Calculated properties

Calculations on a Nb atom occupying a Ti lattice site in rhombohedral TiV₂MoO₆ (R3, No. 146) (1 out of 4) with DFT-r2SCAN (remark: doubtful) yield a total spin magnetic moment of the cell of 9.002 μB and a max. atomic spin moment ms of 2.153 μB.

With mBEEF, we obtain for a Cu atom occupying a Ni lattice site in rhombohedral NiSnO₃ (R3c, No. 161) (1 out of 8) a total spin magnetic moment of the cell of 1 μB and a max. atomic spin moment ms of 1.635 μB.

Calculations on a neutral H vacancy (site 2 of 3) in CsB3H8 (Cmcm) (72-atom cell) with DFT (LDA) yield a total spin magnetic moment of the cell of 1 μB and a max. atomic spin moment ms of 0.412 μB.

With DFT-PBEsol, we obtain for a neutral In vacancy (next to 1 N) in monoclinic ordered In₁.₅Ga₀.₅NAs (Cm, No. 8) (supercell of 48 atoms) (remark: doubtful) a total spin magnetic moment of the cell of 0.226 μB and a max. atomic spin moment ms of 0.045 μB.

With DFT-r2SCAN, we obtain for a Ge atom occupying a Nb lattice site in orthorhombic perovskite KNbO₃ (1 out of 8) (remark: doubtful: the moment doesn't fit the electron count, so bands are partly filled on this k-mesh) a total spin magnetic moment of the cell of 0.732 μB and a max. atomic spin moment ms of 0.093 μB.

Calculations on a neutral B vacancy in rhombohedral HgB₂SnO₆ (R3̄, No. 148) (supercell of 40 atoms) with DFT (LDA) yield a total spin magnetic moment of the cell of 3 μB and a max. atomic spin moment ms of 0.798 μB.

Calculations on P substituting for O (site 2 of 4) in Ga2GeO5 (Pnnm) (1 in 20) with r2SCAN+rVV10 yield a total spin magnetic moment of the cell of 1 μB and a max. atomic spin moment ms of 0.417 μB.

Calculations on Sb substituting for Cd in CdSnZn2Te4 (I-4) (1 in 4) with DFT-r2SCAN (remark: doubtful) yield a total spin magnetic moment of the cell of 0.500 μB and a max. atomic spin moment ms of 0.169 μB.